Crystal  Space group  System  Theory  Remark  Hole mass (harmonic mean over directions) [m_e]
Cu3InGa2O6  C2/m  -  DFT-LDA  doubtful  2.425
YAlN2  P3m1  ε_biax = +3% in the (0001) plane, all other strains zero  r²SCAN  doubtful  2.884